Calculated properties

Formula; Space group; Method; Volume per atom [Å³/atom]
Mg2AlTaN4; Pmn21; r²SCAN; 12.3